Calculated properties

Crystal  System  Method  Remark  Result
CH₂OH(ads) → CH₂(ads) + OH(ads) on C49-TiSi₂(021) (Si termination, a < c < b)  -  r²SCAN+rVV10//rev-vdW-DF2  not checked against measurements  energy of reaction with all species adsorbed separately -1.33 eV
elementary step acac* + NH₃* -> Hacac* + NH₂* on the Mo(321) surface  Hacac: acetylacetone (enol), acac: acetylacetonate  RPBE//rev-vdW-DF2  not checked against measurements  energy of reaction with all species adsorbed separately -0.22 eV
the reaction RhCl(CO)* → Rh(CO)* + Cl* on Rh(111)  -  rev-vdW-DF2  this method puts whole depositions too far uphill  energy of reaction with all species adsorbed separately 0.31 eV
the reaction NbHCp2* → NbH(Cp)* + (Cp)* on Si-terminated NbSi2(10-12)  -  optB88-vdW//rev-vdW-DF2  this method puts whole depositions too far uphill  energy of reaction with all species adsorbed separately -0.95 eV
the reaction Co(tmeda)Cl2* + H* → Co(tmeda)Cl* + HCl* on Al/Co-terminated CoAl(110)  tmeda: tetramethylethylenediamine  r²SCAN+rVV10//rev-vdW-DF2  this method puts whole depositions too far uphill; the energy of spin polarization is rev-vdW-DF2's; the slab's lower magnetic state isn't used  energy of reaction with all species adsorbed separately 1.18 eV
ScBr₂(a) → ScBr(a) + Br(a) on Al₃Sc(111)-Al/Sc  -  rev-vdW-DF2  this method puts whole depositions too far uphill  energy of reaction with all species adsorbed separately 0.84 eV
CHOH(a) → COH(a) + H(a) on NiSi(111)-Ni/Si  -  RPBE//rev-vdW-DF2  not checked against measurements  energy of reaction with all species adsorbed separately 0.12 eV
cleavage of hydrogen from surface-bound C₂H₆, with C₂H₅ and H both staying adsorbed, on RuAl(100) terminated by aluminum  -  optB88-vdW//rev-vdW-DF2  not checked against measurements  energy of reaction with all species adsorbed separately -0.04 eV
Si₃₂P₄O₇₄ supercell representing PSG with Si/P = 8  reaction P=O + H2O → P(OH)-OH of one molecule with one P=O bond, at one 1.45 Å bond picked for a low transition state and for a low product, with the attacked P bonded to 4 O, and the double bond's O to 1 P  r²SCAN on r²SCAN+rVV10 geometries  the same calculation in r2SCAN+rVV10 missed its lab check on reaction energies; the glass is a bond-switching model  product-state energy with the free molecule plus empty glass as the zero of energy (negative = more stable) 0.09 eV
H loss from adsorbed cyclopentadienyl to give cyclo[CCHCHCHCH]* and H* on Ru(10-11)  -  r²SCAN+rVV10//rev-vdW-DF2  not checked against measurements  energy of reaction with all species adsorbed separately -0.04 eV
decomposition step of surface-bound cyclic CCHCHCHCH to cyclic CCCHCHCH plus adsorbed H on Al/Ir-terminated IrAl(110)  -  RPBE//rev-vdW-DF2  not checked against measurements  energy of reaction with all species adsorbed separately -0.32 eV
amorphous Si₃N₄ with 4.3×10¹⁴ cm⁻² NH₂ and 4.3×10¹⁴ cm⁻² NH  reaction N-H* + MoCl5 → N-MoCl4* + HCl at a full inhibitor layer of methanesulfonic acid (bound by MeSO3H + NH2* → CH3SO3* + NH3; 3.4 per nm²), slab cell with a surface area of 1.16 nm²  optB88-vdW//r²SCAN+rVV10  not checked against measurements; its edge-sharing tetrahedra may be unusually reactive; one patch of a glass that a learned potential made; the slab has a lower form  ΔE_rxn (separated reactants → adsorbed products) -0.46 eV; overall energy change of reaction from isolated reactants to isolated products -0.06 eV
methylated amorphous SiO₂ as a model for SiOCH, with 2.8 Si–CH₃ nm⁻² and 1.4 OH nm⁻²  reaction O-H* + MoOCl4 → O-MoOCl3* + HCl, slab cell with a surface area of 1.45 nm²  HSE06-D3(BJ)//r²SCAN+rVV10  not checked against measurements; one patch of a glass that a learned potential made; the slab may have a lower form  ΔE_rxn (separated reactants → adsorbed products) -0.60 eV; overall energy change of reaction from isolated reactants to isolated products -0.42 eV; energy of desorption of the volatile product 0.18 eV
cleavage of hydrogen from surface-bound CH₃O, with HCHO and H both staying adsorbed, on CoSi₂(111) terminated by silicon  -  optB88-vdW//rev-vdW-DF2  not checked against measurements  energy of reaction with all species adsorbed separately 0.52 eV
otherwise clean Ge(001)-2×1, with one As atom as the first atom's partner in its dimer  reaction Cl* + H* → HCl(g) (recombinative desorption) at neighbouring atoms of two dimers in one row (Ge-Cl and Ge-H), 2.56 nm² cell  HSE06-D3(BJ)//r²SCAN+rVV10  not checked against measurements  energy of reaction to the separated products 2.01 eV
reaction SiFN(CH₃)₂* → N(CH₃)₂* + SiF* on Si-terminated IrSi(011) (axes b < a < c)  -  RPBE//rev-vdW-DF2  not checked against measurements  energy of reaction with all species adsorbed separately 0.40 eV
amorphous SiBCN with 8% H (modelled as Si28B24N54C8H10)  reaction B-C + H2 → B-H + H-C of one molecule with one B-C bond, at one 1.64 Å bond picked for a low transition state, with the attacked B bonded to 1 N and 2 C, and the leaving C to 2 B and 2 Si at angles of 91°, 117° and 121° to the bond  rev-vdW-DF2 on r²SCAN+rVV10 geometries  the same calculation in r2SCAN+rVV10 missed its lab check on reaction energies; the glass is a bond-switching model; this glass's gap and easiest reactions may be those of defects  product-state energy with the free molecule plus empty glass as the zero of energy (negative = more stable) -0.93 eV
Ta(NH)Cl₃* → Ta(HCl)NCl₂* on the N-terminated ε-TaN(10-11) surface  -  optB88-vdW//rev-vdW-DF2  this method puts whole depositions too far uphill  energy of reaction with all species adsorbed separately 1.65 eV
AlH₂F(a) → AlHF(a) + H(a) on NiAl(110)-Al/Ni  -  rev-vdW-DF2  this method puts whole depositions too far uphill  energy of reaction with all species adsorbed separately -0.11 eV
NH₂/OH/NH-terminated amorphous Si₂N₂O (1.7, 3.4 and 3.4 groups/nm², respectively)  reaction O-H* + BCl3 → O-BCl2* + HCl, slab cell with a surface area of 1.18 nm²  HSE06-D3(BJ)//r²SCAN+rVV10  not checked against measurements; its edge-sharing tetrahedra may be unusually reactive; one patch of a glass that a learned potential made; the adsorbed by-product has given its proton to another atom; the slab has a lower form  ΔE_rxn (separated reactants → adsorbed products) -1.60 eV; energy of desorption of the volatile product 0.72 eV
reaction Ti(N(CH3)2)2Cp(NH)* → Ti(N(CH3)2)Cp(NH)* + N(CH3)2* on N/Ti-terminated TiN(100)  -  r²SCAN+rVV10//rev-vdW-DF2  this method puts whole depositions too far uphill  energy of reaction with all species adsorbed separately -0.65 eV
cleavage of hydrogen from surface-bound CH₃CHC, with CH₂CHC and H both staying adsorbed, on Al₃Ti(110) terminated by aluminum  -  r²SCAN+rVV10//rev-vdW-DF2  not checked against measurements  energy of reaction with all species adsorbed separately 0.31 eV
AlH₂F(ads) → AlH₂(ads) + F(ads) on the W(110) surface  -  rev-vdW-DF2  this method puts whole depositions too far uphill  energy of reaction with all species adsorbed separately 0.99 eV
CHCHCHCHCO(ads) → CCHCHCHCO(ads) + H(ads) on the Co(0001) surface  -  rev-vdW-DF2  not checked against measurements  energy of reaction with all species adsorbed separately -0.11 eV